Calculated properties

Task: estimate the PET-MAD-S 1.6 (machine-learned potential) result for C substituting for B in CrB-type NbB (Cmcm) (1 in 14).
Answer: substitutional energy 1.49 eV

Q: What does SevenNet-0 (machine-learned potential) give for Ti-site Mn (Mn_Ti) in TiNbCN (R3m) (1/7 substitution)?
A: The substitutional energy is 3.07 eV.

Q: What does r²SCAN give for Y-site La (La_Y) in YB2C2 (P4/mbm) (1/8 substitution)?
A: The substitutional energy is 0.39 eV.

Q: What does PET-OMat-S (machine-learned potential) give for Si-site In (In_Si) (site 1 of 2) in SnGe3Si2N8 (Pm) (1/4 substitution)?
A: The substitutional energy is 3.82 eV.

Task: estimate the r2SCAN+D3(BJ) result for Ge-site Li (Li_Ge) in MgGePb2N4 (I-4) (1/4 substitution) (remark: doubtful: it includes the strain energy of another functional's geometry).
Answer: substitutional energy 1.05 eV

Task: estimate the GGA-PBEsol result for Zn-site In (In_Zn) (site 1 of 3) in 6H-zinc selenide (1/18 substitution) (remark: doubtful).
Answer: substitutional energy 1.42 eV

Task: estimate the GGA-PBEsol result for Ce-site Y (Y_Ce) in CeCo2Si2 (I4/mmm) (1/5 substitution).
Answer: substitutional energy -0.56 eV

Task: estimate the PET-OMat-S (machine-learned potential) result for Al substituting for In in Ni6InAs (P4/mmm) (1 in 4).
Answer: substitutional energy -1.44 eV

Q: What does revPBE give for Pb substituting for Al in B20 PtAl (P213) (1 in 16) (remark: doubtful: it includes the strain energy of another functional's geometry)?
A: The substitutional energy is 3.11 eV.

Task: estimate the LDA result for Co substituting for Ni (14-fold site) in Mg3Ni20B6 (Fm-3m) (1 in 20) (remark: doubtful: it includes the strain energy of another functional's geometry).
Answer: substitutional energy 0.39 eV

Task: estimate the r2SCAN+D3(BJ)-ATM result for Cl-site Se (Se_Cl) in Ac2O2BrCl (P4mm) (1/4 substitution) (remark: doubtful: it includes the strain energy of another functional's geometry).
Answer: substitutional energy 3.24 eV

Task: estimate the PET-OMat-S (machine-learned potential) result for Se-site Bi (Bi_Se) (site 2 of 5) in Cd4Hg2SSe5 (P3m1) (1/15 substitution).
Answer: substitutional energy 2.40 eV

Task: estimate the PET-OMat-S+D3(BJ) (machine-learned potential) result for S-site As (As_S) in CuGaSTe (I212121) (1/8 substitution).
Answer: substitutional energy 1.16 eV

Task: estimate the GGA-PBEsol result for Zn-site Li (Li_Zn) (site 2 of 3) in CdZn3O4 (R3m) (1/12 substitution) (remark: doubtful: it includes the strain energy of another functional's geometry).
Answer: substitutional energy 0.48 eV

Q: What does r²SCAN give for Hf substituting for Ta in MgTa2O6 (P42/mnm) (1 in 8) (remark: doubtful: it includes the strain energy of another functional's geometry)?
A: The substitutional energy is 0.63 eV.

Q: What does GGA-PBE give for Ga-site Ge (Ge_Ga) (next to 1 In and 3 Se) in In2Ga2SSe3 (P3m1) (+1% biaxial strain in the (0001) plane (indexed on the ordered cell), 1 in 8) (remark: doubtful: it includes the strain energy of another functional's geometry)?
A: The substitutional energy is 1.37 eV.